- In6Pt4Sr [I-42m]: r2SCAN CIELAB lightness L* 79, a* -4, CIELAB b* (+ yellow, − blue) -4, metric chroma C*_ab 6
- Pd6MgSi4 [P-6m2]: r2SCAN density of states at the Fermi level 0.29 per eV per atom
- Zn4NbHf [F-43m]: r2SCAN magnetization M 0.00 μ_B/atom
- Bi2GaNaRb2 [Ibam]: HSE06 theoretical minimum direct band gap 0.71 eV, theoretical energy gap including spin-orbit interaction 0.15 eV, theoretical minimum vertical band gap in the presence of SOC 0.15 eV
- Pt3Ge [C2/m]: r2SCAN absorptive part of the interband relative permittivity at 3 eV 18, absorptive part of the interband relative permittivity at 5 eV 8.5
- ScFe2Ge2 [I4/mmm]: r2SCAN mean atoms-in-molecules (AIM) charge on Sc 1.57 e, mean atoms-in-molecules (AIM) charge on Fe 0.18 e, mean atoms-in-molecules (AIM) charge on Ge -0.97 e
- rutile hafnium(IV) oxide [P4_2/mnm]: r2SCAN size of the O NMR quadrupolar coupling C_Q 1.11 MHz, highest ν_NQR(O) 0.327 MHz
- Zn2YLiGe2 [P-3m1]: r2SCAN ΔE_f -0.55 eV/atom